{"formula": "Mo/N-terminated β-Mo₂N(001) with adsorbed Mo(NH₂)Br₃", "xc": "rev-vdW-DF2", "shortest bond from adsorbate Mo to surface Mo [Å]": 2.85, "shortest bond from adsorbate Br to surface Mo [Å]": 2.63, "shortest bond from adsorbate N to surface Mo [Å]": 2.14, "longest Mo-Br bond length within the adsorbate [Å]": 2.60, "Mo-N bond length within the adsorbate [Å]": 2.09, "N-H bond length within the adsorbate [Å]": 1.03}
{"formula": "MoOF on the (321) surface of molybdenum", "xc": "rev-vdW-DF2", "shortest bond from adsorbate Mo to surface Mo [Å]": 2.48, "shortest bond from adsorbate F to surface Mo [Å]": 2.21, "shortest bond from adsorbate O to surface Mo [Å]": 2.02, "Mo-F bond length within the adsorbate [Å]": 2.02, "Mo-O bond length within the adsorbate [Å]": 1.98}